Computed values

AMSET without the carriers' screening of phonons (r2SCAN's bands fitted to HSE06's, with spin-orbit coupling) gives Se2S (space group P2/c) (temperature: 900, bands: hse06, carriers: electrons, doping: 19) a Fröhlich scattering rate for electrons in the pristine material at 900 K of 17.4 per ps.
AMSET without the carriers' screening of phonons (r2SCAN's bands fitted to HSE06's, with spin-orbit coupling) predicts that CaZnSbBr (space group P-3m1) (temperature: 900, bands: hse06, carriers: electrons, doping: 19) has a Fröhlich scattering rate for electrons in the pristine material at 900 K of 188.1 per ps and an n-type Seebeck coefficient S (10¹⁹ cm⁻³, 900 K, AMSET) of -350 μV/K.